Simulation summary

amorphous InGaZnO4 (cooled at 3 K/ps), O atom (bonded to 1 In and 2 Zn; 3.76 Å from the defect) at an O vacancy (charge +2; the missing O was bonded to 2 In, 1 Ga and 1 Zn; nearest metals Zn at 2.0 Å, In at 2.4 Å, Ga at 2.6 Å, In at 2.8 Å and Zn at 3.2 Å)
functional: r2SCAN meta-GGA
remark: not checked against measurements; a learned potential made the glass; without the cell's charged background, about 0.2 eV higher per unit of positive charge; with the core hole its sign may differ
initial-state O 1s binding-energy shift (relative to its element's mean in the defect-free film): -0.92 eV
initial-state O 1s binding-energy shift (relative to the same atom without the defect): -0.06 eV